{"compound": "rhombohedral Nb2CN", "space_group": "R-3m", "system": "neutral Nb vacancy, 28-atom supercell", "method": "PBEsol", "density of states within about 0.4 eV of the Fermi energy [states/eV per atom]": 0.338}
{"compound": "tetragonal NbSF2", "space_group": "P4/mmm", "system": "neutral Nb vacancy, 32-atom supercell", "method": "PBE", "density of states within about 0.4 eV of the Fermi energy [states/eV per atom]": 0.272}
{"compound": "tetragonal Zr2As3Se", "space_group": "P4mm", "system": "Se-site Br, 1/4 substitution", "method": "PBEsol", "density of states within about 0.4 eV of the Fermi energy [states/eV per atom]": 0.278}
{"compound": "hexagonal Nb3S4", "space_group": "P6_3/m", "method": "PBEsol", "remark": "doubtful", "density of states within about 0.4 eV of the Fermi energy [states/eV per atom]": 0.387}
{"compound": "RuNiSi", "space_group": "Pm", "system": "neutral Si-on-Ru antisite (site 1 of 4), 24-atom cell", "method": "PBEsol", "density of states within about 0.4 eV of the Fermi energy [states/eV per atom]": 0.602}
{"compound": "monoclinic Pt3PdGeSi3", "space_group": "Pm", "system": "Si-site Sb (next to 1 Pd, 5 Pt and 2 Si), 1/12 substitution", "method": "PBE", "density of states within about 0.4 eV of the Fermi energy [states/eV per atom]": 0.274}
{"compound": "trigonal MoVS2Se2", "space_group": "P3m1", "system": "Mo-site Cr, 1/4 substitution", "method": "LDA", "density of states within about 0.4 eV of the Fermi energy [states/eV per atom]": 0.393, "spin polarization near EF [%]": -7.95, "total spin moment per cell [Bohr magnetons]": 1.537, "maximum spin magnetic moment on a single atom [Bohr magnetons]": 0.358}
{"compound": "Ta6NiZn", "space_group": "Pm-3", "system": "Cd substituting for Zn, 1 in 4", "method": "PBEsol", "remark": "doubtful", "density of states within about 0.4 eV of the Fermi energy [states/eV per atom]": 1.054}
{"compound": "monoclinic Ta2WMoP4", "space_group": "Cm", "system": "neutral P vacancy (next to 1 Mo, 2 Ta and 3 W), 24-atom supercell", "method": "r²SCAN", "density of states within about 0.4 eV of the Fermi energy [states/eV per atom]": 0.471}
{"compound": "tetragonal BaAl4", "space_group": "I4/mmm", "system": "neutral Al vacancy (5-fold site), 25-atom supercell at +1.5% (001) epitaxial strain", "method": "LDA", "density of states within about 0.4 eV of the Fermi energy [states/eV per atom]": 0.348}
{"compound": "NaAg3F4", "space_group": "Pm-3m", "method": "PBE+rVV10L", "remark": "doubtful", "density of states within about 0.4 eV of the Fermi energy [states/eV per atom]": 0.096}
{"compound": "rhombohedral In4NPAs2", "space_group": "R3m", "system": "neutral P vacancy, 32-atom supercell", "method": "r²SCAN", "density of states within about 0.4 eV of the Fermi energy [states/eV per atom]": 0.124}
{"compound": "monoclinic Y2AlSi2", "space_group": "C2/m", "system": "(001) biaxial strain, ε∥ = +1.5%", "method": "r²SCAN", "density of states within about 0.4 eV of the Fermi energy [states/eV per atom]": 0.400}
{"compound": "tetragonal Ga4Bi3Sb", "space_group": "I4mm", "method": "LDA", "density of states within about 0.4 eV of the Fermi energy [states/eV per atom]": 0.328, "mixing energy relative to GaBi and GaSb in the P4/nmm structure [meV/atom]": 2.045}
{"compound": "trigonal PbSi5Ge6", "space_group": "P3m1", "method": "LAK", "density of states within about 0.4 eV of the Fermi energy [states/eV per atom]": 0.109}
{"compound": "monoclinic Zr5Al2C3", "space_group": "C2/m", "system": "neutral C vacancy (site 2 of 2), 30-atom supercell", "method": "PBE", "density of states within about 0.4 eV of the Fermi energy [states/eV per atom]": 0.427}